A nickel-for-zinc substitution in ordered Mg₀.₁₂₅Zn₀.₈₇₅Se [F-43m] (ordered alloy, 24g Wyckoff site, 4-fold Se coordination, average bond length 2.46 Å) was studied in DFT-r2SCAN, where its unpaired electron number in the q = +1 state equals 3, its unpaired electron number in the q = 0 state equals 2, its unpaired electron number in the q = -1 state equals 1, its Ni local moment for q = +1 (PAW sphere) equals 1.49 μ_B, its Ni local moment for q = 0 (PAW sphere) equals 1.44 μ_B and its Ni local moment for q = -1 (PAW sphere) equals 0.90 μ_B.
Within r2SCAN+rVV10, an antimony-for-zinc substitution in ordered Mg₀.₅Zn₀.₅Se [P-4m2] (ordered alloy) is found to have an unpaired electron number in the q = +2 state of 1, an unpaired electron number in the q = +1 state of 0.0, an unpaired electron number in the q = 0 state of 1, an unpaired electron number in the q = -1 state of 0.0, a Sb local moment for q = +2 (PAW sphere) of 0.10 μ_B and a Sb local moment for q = 0 (PAW sphere) of 0.30 μ_B.
Potassium in an interstitial position in ordered Ga₀.₁₂₅Al₀.₈₇₅N [Cm] (ordered alloy) was studied in DFT-r2SCAN (remark: a lower state may be missing), where its unpaired electron number in the q = +1 state equals 0.0 and its unpaired electron number in the q = 0 state equals 1.
Within DFT-r2SCAN, a rhenium-for-aluminum substitution in ordered AlSb₀.₁₂₅As₀.₈₇₅ [F-43m] (ordered alloy, 16e site, 3 As + 1 Sb neighbours at a mean 2.49 Å) (remark: the spin is unsure) is found to have an unpaired electron number in the q = +2 state of 2, an unpaired electron number in the q = 0 state of 0.0 and a Re local moment for q = +2 (PAW sphere) of 1.51 μ_B.